DFT results

CsCl-type ScAg by PBEsol → DOS within ~0.2 eV of E_F 0.819 states/eV per atom, mean Fermi velocity ⟨v_F⟩ 4.506 10⁵ m/s
trigonal MgIn2HfO6 (P-3m1), point defect Sb_Mg, sublattice concentration 1/4 by r2SCAN+SOC (remark: doubtful: it includes the strain energy of another functional's geometry) → substitutional energy 4.0 eV
monoclinic NaY2ScS4 (C2/m) by PET-OMat-S (machine-learned potential) (remark: without LO-TO splitting) → ω_max(Γ) 284 cm^-1
L12 FeCu3 (Pm-3m) by EAM (force field) (remark: not the ground state) → bulk modulus 130 GPa
YScIn2N4 (R3m) by SCAN → calculated largest gap near E_F 1.530 eV, calculated energy separation between the highest filled and lowest empty states 1.530 eV
α-Ta by LDA → DOS within ~0.4 eV of E_F 1.215 states/eV per atom, G_VRH 69.72 GPa, VRH Young's modulus 190.0 GPa, second-order elastic constant C11 317.6 GPa, second-order elastic constant C12 187.3 GPa, second-order elastic constant C44 72.98 GPa [measured: shear modulus = 68.6 GPa (bcc), Young's modulus = 186 GPa (wire), C11 = 267 GPa (single crystal, 300 K), C12 = 161 GPa (single crystal, 300 K), C44 = 82.5 GPa (bcc, 298 K)]
tetragonal ZrO2 by GW (G0W0@PBEsol) → calculated band gap 5.7 eV [measured: band gap = 5.8 eV (tetragonal)]
HfSn2Te3S2Se, sheet by PET-OMat-S (machine-learned potential) → mixing enthalpy ΔH_mix with respect to HfSn2S5Se and HfSn2Te5Se in the same 2D structure -20.26 meV per atom
monoclinic In6Al (C2/m), (100) slab, 5.8 Å thick layer by r2SCAN → surface energy σ 0.4 J m⁻²
Sc4AlN5 (C2/m), (100) surface, 9.1 Å film by LDA (remark: doubtful: it includes the strain energy of another functional's geometry) → surface energy σ 3.7 J m⁻²
rhombohedral PbGeO3 (R-3c), point defect Pb_Ge×, 40-site supercell, all Δμ = 0 relative to the elemental phases by PBEsol+D3 (remark: doubtful: it includes the strain energy of another functional's geometry) → E_f 3.3 eV
rhombohedral Pb2SSe (R-3m) by optB88-vdW (remark: doubtful: it includes the strain energy of another functional's geometry) → ΔH_f -0.7 eV per atom
monoclinic SnSi3C2Ge2 (Pm) by r2SCAN → DOS within ~0.4 eV of E_F 0.045 states/eV per atom
rhombohedral LiMg2Pt (R-3m), biaxially strained by +2% in the (111) plane by PBE → unit-cell parameter a 4.633 Å, lattice constant c 11.03 Å
MnP-type CoAs, (010) slab, 6.9 Å thick layer by r2SCAN (remark: doubtful: it includes the strain energy of another functional's geometry) → surface energy σ 1.4 J m⁻²
TiAl2 (Cmmm), (010) surface, 18.2 Å film by PBE → DOS within ~0.2 eV of E_F 0.469 states/eV per atom
triclinic Al7P3Sb2As2 (P1) by PBE → D_calc 3.344 g/cm^3, average nearest-neighbor distance 2.448 Å, unit-cell parameter a 5.774 Å, length of lattice vector b 7.055 Å, lattice constant c 9.117 Å, average bond length from As to its 4 closest atoms 2.492 Å
Hf2Au, (001) film, about 12 Å thick, with Mn for the outermost Hf by r2SCAN → net magnetization 1.6 μ_B/atom
monoclinic InAlSe2 (Cm) by MACE-MPA-0+D3(BJ) (machine-learned potential) (remark: doubtful: it relaxed to a cell whose proportions differ from the given one's by over 8%) → volume 25 A^3/atom
orthorhombic RbKAl2F8 (Cmmm), point defect Ga_Al, sublattice concentration 1/4 by PET-OMat-S (machine-learned potential) → substitutional energy 3.8 eV
B4N3P (Cm) by HSE06@PBE → calculated direct gap E_g,dir 1.939 eV
Ga2Al3AsSb4 (R3m) by PBEsol → lowest Γ-point phonon frequency excluding acoustic modes (imaginary reported as negative) 32.37 cm^-1
TaWMoS6, point defect v_S× (next to 1 Mo and 2 Ta) in a sheet, simulation box of 27 atoms by r2SCAN (remark: doubtful) → work function 6.0 eV
orthorhombic Sr4MgZnN4 (Cmmm), (100) slab, 8.1 Å thick layer by PBEsol → E_vac − E_VBM 3.2 eV